First-principles data

formula  system  theory  remark  average inverse phonon lifetime due to defects at 2 THz [ns⁻¹]  average inverse phonon lifetime due to defects at 3 THz [ns⁻¹]  average inverse phonon lifetime due to defects at 4 THz [ns⁻¹]  average inverse phonon lifetime due to defects at 6 THz [ns⁻¹]  average inverse phonon lifetime due to defects at 8 THz [ns⁻¹]  average inverse phonon lifetime due to defects at 12 THz [ns⁻¹]
4H-SiC  aluminum interstitial, 4H phase, 1 × 10^20 cm^-3 of defects with charge +1, ignoring phonon scattering by free carriers  PBEsol (partly with r2SCAN force constants) + T-matrix and Boltzmann transport  the same calculation in r2SCAN missed its lab check on dopants that give free carriers; the defect's scattering is probably a little low; from a small supercell, whose images affect the defect strongly  0.48  3.6  34  74  150  180